We ran HISS on interstitial O near the interface of Al2SiO5 on GaN(0001) (4.6 Å into the amorphous Al2SiO5 from interface 2, the N face, (000-1), of GaN against Al2SiO5, bonded to 2 Al + 1 O at charge 0, bonded to 2 Al at charge -2) (remark: one site in one model; a metastable level in HSE06; includes a wider rearrangement of the stack; the defect moves or rebonds away from this site; its depth differs with its charge; the same calculation in HSE06 missed its lab check) and found that its (-1/-2) charge transition level above the VBM of GaN is 1.37 eV. We ran HSE06 on a vacant N site near the interface of Si₃N₄ on both polar faces of GaN (1.8 Å into amorphous Si₃N₄ from interface 2 (N face, (0001̄), of GaN), site bonded to 3 Si) (remark: one site in one model; this method missed its lab check) and found that its (+3/+2) charge transition level above the VBM of GaN is 1.04 eV, its (+3/+2) charge transition level below the CBM of GaN is 2.17 eV, its +3/+2 CTL referenced to the VBM of amorphous Si₃N₄ is 0.70 eV, its thermodynamic transition level (+3/+2), energy below the conduction band minimum of amorphous Si₃N₄ is 3.74 eV, its (+2/+1) charge transition level above the VBM of GaN is 1.62 eV and its (+2/+1) charge transition level below the CBM of GaN is 1.59 eV. We ran r2SCAN on V_N near the interface of coherently strained Al₀.₅Ga₀.₅N on GaN(0001) (depth 3.6 Å in GaN, interface 2 = N-polar (0001̄) GaN meeting Al₀.₅Ga₀.₅N, 4 Ga nearest neighbours) (remark: one site in one model; one charge is only metastable; the same calculation in HSE06 missed its lab check) and found that its (+3/+2) charge transition level above the VBM of GaN is -0.05 eV, its (+3/+1) charge transition level above the VBM of GaN is -0.08 eV, its (+2/+1) charge transition level above the VBM of GaN is -0.11 eV, its (+1/0) charge transition level above the VBM of GaN is 2.44 eV and its (0/-1) charge transition level above the VBM of GaN is 2.60 eV. When an O vacancy with added 2 H near the interface of SiO2 on GaN(1-100) (0.7 Å into the amorphous SiO2 from interface 1) is calculated with HSE06 (remark: one site in one model; a metastable level; the passivant doesn't stay bonded at the defect; this method missed its lab check), the (+4/+3) charge transition level above the VBM of GaN is 1.37 eV. We ran HISS on the oxygen-vacancy–nitrogen complex near the interface of Al₂O₃-capped GaN(0001) (a-Al₂O₃/GaN(0001̄) N-face, interface 2, 1.1 Å into the a-Al₂O₃) (remark: one site in one model; the same calculation in HSE06 missed its lab check) and found that its (+1/0) charge transition level above the VBM of GaN is 0.85 eV and its (0/-1) charge transition level above the VBM of GaN is 2.33 eV. When V_Al near the interface of coherently strained Al₀.₂₅Ga₀.₇₅N on GaN(0001) (6.1 Å into the Al₀.₂₅Ga₀.₇₅N from interface 2, the N-face (0001̄) of GaN against Al₀.₂₅Ga₀.₇₅N, site bonded to 4 N) is calculated with r2SCAN (remark: one site in one model; a metastable level in HSE06; the defect moves or rebonds away from this site; the same calculation in HSE06 missed its lab check), the (+3/+2) charge transition level above the VBM of GaN is 0.31 eV.